Relaxed structures from a DFT study of Au on In's site in InAl3As4 (P-43m)

They can include metastable forms and reference structures, such as a clean host or a free molecule. Learned potentials proposed many of the starting structures, and made any amorphous part.

A periodic cell (Al18As24AuIn5, net moment 2 μB), relaxed in DD-RSH-CAM:
48
Lattice="-5.7807 -5.7807 5.7807 -5.7807 5.7807 5.7807 -5.7807 0 -11.5614" pbc="T T T"
As -7.289 1.508 -7.276
Al -8.677 -2.91 -5.814
In -5.777 -0.006 -5.781
Al -8.664 2.928 -5.793
As -10.089 -4.338 -4.353
As -13.047 -1.499 -4.293
As -7.307 -1.514 -4.293
As -10.055 1.537 -4.293
Al -11.578 -2.931 -2.93
Al -5.792 -2.893 -2.905
Al -14.413 0.016 -2.922
Al -8.678 0.012 -2.909
Al -2.887 -0.015 -2.867
Al -11.562 2.953 -2.935
As -7.298 -4.279 -1.522
As -10.052 -1.531 -1.543
As -4.3 -1.508 -1.507
As -15.785 -1.417 -1.51
As -13.041 1.531 -1.543
As -7.284 1.497 -1.499
As -10.046 4.283 -1.511
Al -8.67 -2.892 -0.002
In -11.553 -0.002 -0.038
In -5.783 -0.004 0.027
Al -8.668 2.891 -0.002
As -10.044 -4.278 1.516
As -13.038 -1.503 1.498
As -7.286 -1.529 1.536
As -1.55 -1.407 1.502
As -10.055 1.497 1.495
As -4.302 1.529 1.536
As -7.289 4.289 1.504
Al -11.551 -2.892 2.898
Al -5.765 -2.932 2.926
Al -14.453 -0.017 2.861
Al -8.661 0.012 2.904
Al -2.927 0.019 2.917
Al -5.779 2.952 2.928
As -10.033 -1.516 4.284
As -4.289 -1.504 4.285
As -7.285 1.538 4.29
As -7.259 -4.336 4.353
Al -8.666 -2.906 5.811
In -11.558 -0.004 5.771
In -5.777 0.018 5.775
Al -8.674 2.93 5.79
Au -5.775 5.644 5.769
As -10.05 1.508 7.275

A periodic cell (Al18As24AuIn5, charge +2, net moment 2 μB), relaxed in DD-RSH-CAM:
48
Lattice="-5.7807 -5.7807 5.7807 -5.7807 5.7807 5.7807 -5.7807 0 -11.5614" pbc="T T T"
As -7.323 1.547 -7.249
Al -8.67 -2.923 -5.836
In -5.811 -0.008 -5.77
Al -8.681 2.954 -5.723
As -10.049 -4.374 -4.267
As -13.055 -1.513 -4.284
As -7.326 -1.546 -4.289
As -10.049 1.514 -4.287
Al -11.603 -2.921 -2.897
Al -2.941 -0.065 -2.937
Al -8.671 -0.008 -2.905
Al -5.77 2.87 -2.876
Al -11.487 2.952 -2.921
As -13.023 1.55 -1.56
As -7.28 -4.278 -1.511
As -10.039 -1.551 -1.546
As -4.326 -1.497 -1.515
As -15.821 -1.389 -1.516
As -7.29 1.488 -1.507
As -10.048 4.29 -1.475
Al -8.669 -2.913 -0.002
In -11.527 -0.002 -0.044
In -5.806 -0.003 0.034
Al -8.668 2.868 -0.004
As -10.062 -4.279 1.504
As -7.295 -1.551 1.54
As -13.011 -1.491 1.505
As -1.525 -1.389 1.515
As -10.045 1.492 1.504
As -7.289 4.295 1.467
As -4.319 1.55 1.554
Al -5.741 -2.927 2.893
Al -14.397 -0.065 2.929
Al -8.668 -0.01 2.897
Al -2.945 0.074 2.943
Al -11.573 2.869 2.868
Al -5.852 2.953 2.912
As -7.304 -4.376 4.273
As -10.014 -1.548 4.278
As -4.283 -1.52 4.276
As -7.29 1.515 4.279
Al -8.656 2.953 5.716
Au -5.779 -5.762 5.781
Al -8.67 -2.92 5.83
In -11.523 -0.007 5.756
In -5.778 0.016 5.775
As -10.016 1.546 7.248
Al -8.614 0.07 8.614

A periodic cell (Al18As24AuIn5, charge +1, net moment 3 μB), relaxed in DD-RSH-CAM:
48
Lattice="-5.7807 -5.7807 5.7807 -5.7807 5.7807 5.7807 -5.7807 0 -11.5614" pbc="T T T"
Al -8.667 0.034 -8.671
As -7.294 1.521 -7.268
Al -8.667 -2.887 -5.819
In -5.781 -0.003 -5.772
Al -8.675 2.905 -5.746
As -10.079 -4.299 -4.307
As -7.298 -1.518 -4.283
As -10.048 1.496 -4.276
Al -11.593 -2.891 -2.896
Al -8.662 -0.007 -2.891
Al -2.893 -0.025 -2.89
Al -11.519 2.906 -2.905
Al -5.776 2.881 -2.885
As -7.293 -4.277 -1.521
As -10.045 -1.527 -1.526
As -4.294 -1.502 -1.51
As -13.052 1.525 -1.528
As -7.283 1.5 -1.5
As -10.05 4.285 -1.499
Al -8.668 -2.902 -0.003
In -11.547 -0.004 -0.027
In -5.787 -0.003 0.016
Al -8.669 2.887 -0.004
As -10.046 -4.276 1.514
As -13.042 -1.498 1.501
As -7.29 -1.524 1.517
As -1.484 -1.473 1.478
As -10.054 1.502 1.495
As -4.29 1.526 1.527
As -7.288 4.289 1.49
Al -5.749 -2.892 2.889
Al -14.445 -0.025 2.882
Al -8.677 -0.008 2.884
Al -11.566 2.882 2.876
Al -5.826 2.908 2.899
As -7.262 -4.3 4.303
As -10.038 -1.525 4.273
As -4.266 -1.494 4.261
As -7.294 1.497 4.272
Al -8.665 2.904 5.743
Au -5.78 -5.771 5.782
Al -8.67 -2.888 5.815
In -11.552 -0.006 5.759
In -5.778 0.009 5.775
As -7.292 -1.488 7.294
As -10.05 1.518 7.265
Al -8.673 0.036 8.666
As -10.081 -1.47 10.082

A periodic cell (Al18As24AuIn5, charge +1, net moment 3 μB), relaxed in HSE06:
48
Lattice="-5.7807 -5.7807 5.7807 -5.7807 5.7807 5.7807 -5.7807 0 -11.5614" pbc="T T T"
Al -8.666 0.039 -8.671
As -7.297 1.527 -7.269
Al -8.669 -2.888 -5.819
In -5.782 0 -5.774
Al -8.678 2.908 -5.743
As -10.084 -4.297 -4.307
As -7.298 -1.519 -4.285
As -10.049 1.495 -4.276
Al -11.596 -2.889 -2.897
Al -8.665 -0.009 -2.892
Al -2.888 -0.025 -2.886
Al -11.517 2.908 -2.907
Al -5.774 2.879 -2.884
As -7.295 -4.281 -1.523
As -10.048 -1.529 -1.523
As -4.295 -1.503 -1.511
As -13.052 1.529 -1.531
As -7.285 1.498 -1.504
As -10.05 4.285 -1.498
Al -8.668 -2.905 -0.002
In -11.55 -0.003 -0.025
In -5.784 0 0.014
Al -8.669 2.883 -0.003
As -10.044 -4.281 1.515
As -13.042 -1.5 1.504
As -7.286 -1.526 1.514
As -1.485 -1.473 1.48
As -10.054 1.498 1.498
As -4.288 1.529 1.529
As -7.288 4.288 1.489
Al -5.747 -2.892 2.89
Al -14.45 -0.026 2.878
Al -8.674 -0.01 2.883
Al -11.568 2.88 2.876
Al -5.827 2.909 2.9
As -7.258 -4.297 4.304
As -10.039 -1.522 4.275
As -4.262 -1.494 4.26
As -7.292 1.494 4.271
Al -8.662 2.907 5.739
Au -5.78 -5.776 5.781
Al -8.67 -2.888 5.816
In -11.552 -0.002 5.761
In -5.778 0.003 5.776
As -7.297 -1.488 7.295
As -10.045 1.525 7.265
Al -8.674 0.041 8.666
As -10.079 -1.471 10.079

A periodic cell (Al18As24AuIn5, charge -1, net moment 1 μB), relaxed in HSE06:
48
Lattice="-5.7807 -5.7807 5.7807 -5.7807 5.7807 5.7807 -5.7807 0 -11.5614" pbc="T T T"
As -7.244 -1.464 -10.071
As -7.276 1.48 -7.298
Al -8.689 -2.906 -5.819
In -5.76 -0.007 -5.793
Al -8.656 2.877 -5.801
As -10.095 -4.347 -4.383
As -7.293 -1.513 -4.297
As -10.054 1.507 -4.28
Al -11.584 -2.938 -2.958
Al -5.785 -2.882 -2.89
Al -14.467 -0.013 -2.869
Al -8.671 0 -2.904
Al -11.589 2.905 -2.919
Al -2.853 0.043 -2.826
As -7.31 -4.283 -1.529
As -10.066 -1.536 -1.549
As -4.264 -1.506 -1.491
As -13.053 1.496 -1.513
As -7.282 1.504 -1.498
As -10.048 4.261 -1.518
As -15.802 -1.45 -1.416
Al -8.677 -2.885 -0.01
In -11.559 -0.018 -0.024
In -5.761 0.015 0.012
Al -8.657 2.904 0.014
As -10.047 -4.282 1.509
As -13.048 -1.523 1.493
As -7.292 -1.486 1.493
As -10.064 1.504 1.492
As -4.275 1.528 1.527
As -7.284 4.289 1.541
Al -14.475 -0.021 2.838
Al -11.551 -2.889 2.893
Al -5.823 -2.899 2.915
Al -8.668 0.02 2.898
Al -2.873 -0.03 2.862
Al -5.745 2.941 2.96
As -7.257 -4.25 4.349
As -10.074 -1.479 4.282
As -4.29 -1.496 4.261
As -7.29 1.526 4.294
Au -5.84 5.732 5.706
Al -8.678 -2.879 5.768
In -11.581 0.012 5.792
In -5.78 -0.002 5.777
Al -8.653 2.913 5.842
As -7.295 -1.489 7.276
As -10.082 1.505 7.306

A periodic cell (Al18As24AuIn5, charge -1, net moment 1 μB), relaxed in DD-RSH-CAM:
48
Lattice="-5.7807 -5.7807 5.7807 -5.7807 5.7807 5.7807 -5.7807 0 -11.5614" pbc="T T T"
As -7.241 -1.464 -10.066
As -7.28 1.481 -7.296
Al -8.688 -2.907 -5.816
In -5.761 -0.008 -5.791
Al -8.657 2.879 -5.797
As -10.088 -4.343 -4.371
As -7.296 -1.515 -4.292
As -10.052 1.508 -4.278
Al -11.587 -2.94 -2.955
Al -5.782 -2.882 -2.889
Al -14.466 -0.011 -2.867
Al -8.672 0.003 -2.901
Al -11.589 2.903 -2.916
Al -2.849 0.043 -2.823
As -7.312 -4.28 -1.527
As -10.064 -1.537 -1.549
As -4.258 -1.511 -1.492
As -13.054 1.497 -1.511
As -7.279 1.505 -1.498
As -10.046 4.259 -1.517
As -15.799 -1.451 -1.419
Al -8.679 -2.885 -0.006
In -11.559 -0.02 -0.018
In -5.755 0.014 0.013
Al -8.656 2.904 0.013
As -10.045 -4.284 1.514
As -13.051 -1.526 1.501
As -7.291 -1.487 1.493
As -10.06 1.506 1.497
As -4.27 1.53 1.532
As -7.285 4.286 1.545
Al -14.472 -0.021 2.843
Al -11.547 -2.889 2.896
Al -5.824 -2.896 2.913
Al -8.667 0.016 2.899
Al -2.873 -0.033 2.866
Al -5.743 2.942 2.96
As -7.254 -4.248 4.347
As -10.07 -1.481 4.283
As -4.289 -1.498 4.262
As -7.29 1.529 4.293
Au -5.835 5.734 5.711
Al -8.674 -2.881 5.769
In -11.581 0.012 5.794
In -5.779 -0.001 5.779
Al -8.649 2.914 5.846
As -7.297 -1.491 7.28
As -10.078 1.508 7.307
